{"formula": "InGaS2", "case": "sheet, +1% biaxial strain in its plane", "xc": "HSEsol", "remark": "doubtful", "EA [eV]": 4.3}
{"formula": "GeSSe", "case": "sheet, on the lattice of SnSSe", "xc": "LDA", "EA [eV]": 6.2}
{"formula": "BiSbSe3", "case": "sheet, +3% biaxial strain in its plane", "xc": "PBE", "EA [eV]": 5.4}
{"formula": "Pt2SSe3", "case": "sheet", "xc": "PBE", "remark": "doubtful", "EA [eV]": 4.2}
{"formula": "ZrS3", "case": "sheet", "xc": "r2SCAN", "EA [eV]": 4.8}
{"formula": "TiS2", "case": "sheet", "xc": "PBE+SOC", "EA [eV]": 5.8}
{"formula": "WSSe", "case": "sheet, +3.2% biaxial strain in its plane", "xc": "HSE06@PBE", "remark": "doubtful", "EA [eV]": 3.6}
{"formula": "ZrSnS4", "case": "sheet, -0.5% biaxial strain in its plane", "xc": "PBE", "EA [eV]": 6.3}
{"formula": "TiPtSe2Te2", "case": "sheet, +4% uniaxial strain along a shortest lattice vector", "xc": "LDA", "remark": "doubtful", "EA [eV]": 4.6}
{"formula": "SnBiSbSe4", "case": "sheet", "xc": "LAK", "remark": "doubtful", "EA [eV]": 4.8}
{"formula": "HfPtSe4", "case": "sheet", "xc": "PBEsol", "EA [eV]": 4.6}
{"formula": "TiZr2S6", "case": "sheet, -2.4% uniaxial strain in its plane, at right angles to a shortest lattice vector", "xc": "PBEsol", "EA [eV]": 5.6}
{"formula": "InTe", "case": "sheet", "xc": "r2SCAN", "EA [eV]": 3.8}
{"formula": "ZrSSe", "case": "sheet", "xc": "PBEsol", "EA [eV]": 5.2}
{"formula": "GeBiSbTe4", "case": "sheet", "xc": "PBE0@PBE", "remark": "doubtful", "EA [eV]": 3.8}
{"formula": "InSbS3", "case": "sheet, on the lattice of BiSbS3", "xc": "HSE06", "remark": "doubtful", "EA [eV]": 5.3}
{"formula": "PbMnCl2I2", "case": "sheet", "xc": "r2SCAN", "EA [eV]": 3.4}
{"formula": "Sn4SeS7", "case": "sheet", "xc": "PBEsol", "remark": "doubtful", "EA [eV]": 5.2}
{"formula": "Bi3SbS3Te3", "case": "sheet", "xc": "HSE06@PBE", "remark": "doubtful", "EA [eV]": 4.7}
{"formula": "TlGaSSe", "case": "sheet", "xc": "PBEsol", "remark": "doubtful", "EA [eV]": 5.3}
{"formula": "HfS3", "case": "sheet", "xc": "PBE", "EA [eV]": 4.8}
{"formula": "HfZrS4", "case": "sheet", "xc": "PBEsol", "EA [eV]": 5.3}
{"formula": "Pt4Se3S3Te2", "case": "sheet", "xc": "HSEsol", "remark": "doubtful", "EA [eV]": 4.8}
{"formula": "WSeTe", "case": "sheet, +2% biaxial strain in its plane", "xc": "PBE", "remark": "doubtful", "EA [eV]": 3.5}